DFT results

Q: What does r2SCAN give for L12 La3In (Pm-3m)?
A: The formation energy is -0.39 eV atom⁻¹.